## ordered AlSb₀.₇₅As₀.₂₅ (space group P4̄3m), Nᵢ, ordered alloy
r²SCAN+rVV10 results
distance from the N atom to its nearest neighbour, Al (charge +1): 1.84 Å
distance from the N atom to its nearest neighbour, Al (charge 0): 1.82 Å
distance from the N atom to its nearest neighbour, Al (charge -1): 1.80 Å
distance from the N atom to its nearest neighbour, Al (charge -3): 1.91 Å